According to PBE+U, MnHg4O5 (P3m1) has a total magnetic moment per atom of 0.00 Bohr magnetons per atom.
According to SCAN, Mn2Ni5Pt (Pmmm) has a total magnetic moment per atom of 1.35 Bohr magnetons per atom.
According to PBE+U, BaLi2O7V2 (Cmcm) has a total magnetic moment per atom of 0.00 Bohr magnetons per atom.
At the PBE+U level, F7FeTl2Zn (Imma) shows a total magnetic moment per atom of 0.00 Bohr magnetons per atom.
According to DFT (PBE), AlCoLa2O6 (P4/mmm) (remark: doubtful: the k-mesh, or the interpolation on it, may be too coarse) has a total magnetic moment per atom of 0.02 Bohr magnetons per atom.
At the DFT (PBE) level, BiMn2O7V (Cm) (under biaxial strain of -2% in the (001) plane) shows a total magnetic moment per atom of 0.73 Bohr magnetons per atom.
At the DFT (PBEsol) level, MnPtTe2 (Pmma) (+1% uniaxial strain along [100]) shows a total magnetic moment per atom of 0.82 Bohr magnetons per atom.
According to vdW-DF-cx, FeLa2NaO6 (R-3) has a total magnetic moment per atom of 0.30 Bohr magnetons per atom.
According to DFT (PBE), Fe7Si4 (P-6m2) (same cell size and shape as Fe7Ge4) has a total magnetic moment per atom of 1.12 Bohr magnetons per atom.
At the DFT (PBEsol) level, FePdCo2 (I4/mmm) (+2.4% biaxial strain in the (001) plane) shows a total magnetic moment per atom of 1.64 Bohr magnetons per atom.
According to revPBE, Fe3Au (Pm-3m) (remark: doubtful) has a total magnetic moment per atom of 2.05 Bohr magnetons per atom.
At the DFT (PBE) level, Cr2N6NbTa3 (Pm) (ferromagnetic) shows a total magnetic moment per atom of 0.21 Bohr magnetons per atom.
According to DFT (r2SCAN), CoPb5Y (P4/mmm) has a total magnetic moment per atom of 0.18 Bohr magnetons per atom.
According to PW91, a sheet of CuCoSeTe (on the lattice of FeCoSeTe) has a total magnetic moment per atom of 0.61 Bohr magnetons per atom.
According to DFT (r2SCAN), B4CoFe3 (Pm) (uniaxially strained by +2% along [001], zero transverse strain) has a total magnetic moment per atom of 0.70 Bohr magnetons per atom.
At the vdW-DF-cx level, breathing pyrochlore Cr4CuGaS8 shows a total magnetic moment per atom of 0.85 Bohr magnetons per atom.